First-principles data

We ran the RPA on formation and cohesion (on PBEsol's orbitals) on zirconium niobium boride (ZrNbB4) [P6/mmm] (remark: from hcp Zr) and found that its formation energy from exact exchange plus RPA correlation (EXX+RPA) is -0.91 eV/atom.
We ran the RPA on formation and cohesion (on PBEsol's orbitals) on chalcopyrite CuGaTe2 [I-42d] and found that its formation energy from exact exchange plus RPA correlation (EXX+RPA) is -0.37 eV/atom and its cohesive energy E_coh from ACFDT-RPA is 2.91 eV/atom. Experiment gives it a formation enthalpy of -168.2 kJ/mol and a cohesive energy of 3.239 eV per atom (heat of atomization).
We ran the RPA on formation and cohesion (on PBEsol's orbitals) on lithium calcium yttrium fluoride (LiCaYF6) [P-3] and found that its formation energy from exact exchange plus RPA correlation (EXX+RPA) is -3.98 eV/atom and its cohesive energy E_coh from ACFDT-RPA is 5.16 eV/atom.